{"formula": "BiSbSe2S2(132) surface", "sg": "Cmc2_1", "xc": "r²SCAN+rVV10", "E_surf [J/m2]": 0.42}
{"formula": "KPb12MoS14(10-11) surface", "sg": "R-3", "xc": "r2SCAN", "E_surf [J/m2]": 0.30}
{"formula": "ScFe2Si2", "sg": "I4/mmm", "case": "(001) surface", "xc": "r2SCAN", "E_surf [J/m2]": 2.00}
{"formula": "Pt8Zn(411) surface", "sg": "I4/mmm", "xc": "r2SCAN", "E_surf [J/m2]": 1.83}
{"formula": "Ti2Sb3S4(001) surface", "sg": "P-1", "xc": "r²SCAN+D3", "E_surf [J/m2]": 0.22}
{"formula": "Ga3TcN4", "sg": "Pmn21", "case": "(100) surface", "xc": "r2SCAN", "E_surf [J/m2]": 1.13}
{"formula": "Th3Ta2N7", "sg": "I4/mmm", "case": "(001) surface", "xc": "r2SCAN", "remark": "perhaps lowered by a distortion", "E_surf [J/m2]": 1.38}
{"formula": "TaTc24Sn4(110) surface", "sg": "I-43m", "xc": "r2SCAN", "E_surf [J/m2]": 2.46}
{"formula": "ordered Ga0.5Al1.5Te3(010) surface", "sg": "P1", "xc": "r²SCAN+rVV10", "E_surf [J/m2]": 0.42}
{"formula": "CdBeS2(102) surface", "sg": "I-42d", "xc": "r²SCAN+rVV10", "E_surf [J/m2]": 0.67}
{"formula": "Cs3W2Si2N8(201) surface", "sg": "P-4m2", "xc": "r2SCAN", "E_surf [J/m2]": 0.99}
{"formula": "Ti10O19(001) surface", "sg": "C2/m", "xc": "PBEsol", "E_surf [J/m2]": 0.63}
{"formula": "Mg9Zn3GeSe13(12-32) surface", "sg": "R3", "xc": "r2SCAN", "E_surf [J/m2]": 0.52}
{"formula": "Cd3TeSe2(001) surface", "sg": "I-4m2", "xc": "r²SCAN+rVV10", "E_surf [J/m2]": 0.51}
{"formula": "Sc3Ag2Zn2(110) surface", "sg": "Immm", "xc": "r2SCAN", "E_surf [J/m2]": 1.24}
{"formula": "Sc2SiTe", "sg": "R-3m", "case": "(10-17) surface", "xc": "r2SCAN", "E_surf [J/m2]": 0.81}
{"formula": "Ca7BeMn8Te8O48(01-11) surface", "sg": "P3", "xc": "r2SCAN", "E_surf [J/m2]": 1.04}
{"formula": "Be26GeS27(110) surface", "sg": "F-43m", "xc": "r2SCAN", "E_surf [J/m2]": 0.52}
{"formula": "Al2WO6(101) surface", "sg": "P4_2/mnm", "xc": "r²SCAN+U", "E_surf [J/m2]": 1.22}
{"formula": "Gd2V2O2Se3(01-12) surface", "sg": "P3m1", "xc": "r2SCAN", "remark": "may be polar", "E_surf [J/m2]": 1.39}
{"formula": "Mn4Sn3(001) surface", "sg": "Pnma", "xc": "r2SCAN", "E_surf [J/m2]": 0.99}
{"formula": "NbCuAg", "sg": "P-6m2", "case": "(11-20) surface", "xc": "r2SCAN", "E_surf [J/m2]": 1.96}
{"formula": "Y4O3N2(132) surface", "sg": "Cmcm", "xc": "r2SCAN", "remark": "perhaps lowered by a distortion", "E_surf [J/m2]": 1.25}
{"formula": "Sr3Ti2O7(100) surface", "sg": "P4/mmm", "xc": "r2SCAN", "E_surf [J/m2]": 1.19}
{"formula": "Rb4NaTiWO3F9(011) surface", "sg": "Pm", "xc": "r2SCAN", "E_surf [J/m2]": 0.24}
{"formula": "hexagonal gallium telluride(0001) surface", "sg": "P6_3/mmc", "xc": "r2SCAN", "E_surf [J/m2]": 0.03}
{"formula": "Cu2Ti3Ta2O13", "sg": "C2/c", "case": "(601) surface", "xc": "r²SCAN+U", "E_surf [J/m2]": 1.22}
{"formula": "BaNiP(11-22) surface", "sg": "P6_3/mmc", "case": "no spin", "xc": "r2SCAN", "E_surf [J/m2]": 0.63}
{"formula": "Pa3As4", "sg": "I-43d", "case": "(111) surface", "xc": "r2SCAN", "E_surf [J/m2]": 1.20}
{"formula": "Ni9Ir2Zn(10-10) surface", "sg": "P-3m1", "xc": "r2SCAN", "E_surf [J/m2]": 2.32}
{"formula": "CaPdAlSi2(101) surface", "sg": "I-4m2", "xc": "r2SCAN", "E_surf [J/m2]": 1.21}
{"formula": "Mg11Zn4TiS16(301) surface", "sg": "I4/mmm", "xc": "r2SCAN", "E_surf [J/m2]": 0.65}